First-principles data

ZnLiPS4 [I-4], calculated at 300 K
functional: r2SCAN meta-GGA
lattice thermal conductivity within one 100 nm grain (a): 2.7 W/(m K)
lattice thermal conductivity within one 100 nm grain (b): 2.7 W/(m K)
lattice thermal conductivity within one 100 nm grain (c): 3.2 W/(m K)

Nb4GaC3 [P63/mmc]
functional: r2SCAN meta-GGA
electron phonon coupling lambda: 0.41
three lowest branches share of lambda: 9 %
superconducting temperature: 0.56 K
superconducting temperature anisotropic: 0.61 K
superconducting temperature by McMillan's formula: 0.67 K
superconducting temperature by Allen and Dynes formula: 0.68 K

GdFeO3-type TiYO3
functional: r2SCAN+U
thermal pressure at 300 K (a): 4.4 MPa/K
thermal pressure at 300 K (b): 5.2 MPa/K
thermal pressure at 300 K (c): 5.4 MPa/K

ZnMg2Te3 [Cc]
functional: r2SCAN+rVV10
highest phonon frequency: 286 cm-1
highest longitudinal phonon frequency at gamma: 286 cm-1
mean phonon frequency: 149 cm-1
Debye temperature of the mean phonon frequency: 287 K
widest phonon gap: 59 cm-1
zero point energy: 27.8 meV/atom